DFT results

1. TaCo6Al5 (space group Cmmm), (010) surface, 18.3 Å film: r2SCAN (remark: doubtful) vacuum work function 4.84 eV
2. TaNi2Ga (space group Fm-3m): r2SCAN formation energy from the elements -0.37 eV atom⁻¹
3. Rh₅In₆(001) slab (space group Immm), slab thickness = 20.3 Å: HSE06 calculated energy band gap 0.00 eV
4. Ta₃MoAs₃P (space group Cm): PET-MAD-S 1.6 (machine-learned potential) formation energy from the elements -0.62 eV atom⁻¹
5. ordered Ta₀.₁₂₅Nb₀.₈₇₅ (space group I4/mmm): r2SCAN DOS near EF (about ±0.2 eV) 1.449 states/eV per atom
6. Ga₂STe₂(100) slab (space group Imm2), slab thickness = 10.3 Å: r2SCAN calculated energy band gap 1.75 eV
7. In5Se8 (space group I-4m2), neutral In-on-Se antisite (3-fold site), 26-atom cell, Se-rich: LDA (remark: doubtful: it includes the strain energy of another functional's geometry) formation energy 0.32 eV
8. Mg₂ScSn₃, (100)-cut slab, approximately 9 Å in thickness, {110}-oriented with respect to the parent tetragonal axes: r2SCAN vacuum work function 3.89 eV